DFT results

With r²SCAN, we obtain for a neutral vacancy on the F sublattice (2-fold site) in F6InSbV (P3) (27-atom host supercell) a net spin moment of the cell of 8 μB and a largest spin moment on one atom of 2.320 μB.
Calculations on a Co substitutional on Ir (site 2 of 4) in 9M-BaIrO3 (substitution level 1/6) with HSE yield a net spin moment of the cell of 4 μB and a largest spin moment on one atom of 0.837 μB.